Compound	Space group	Theory	m_e* [m₀]
calcium manganese phosphide (CaMn2P2)	P-3m1, no. 164	r2SCAN	1.02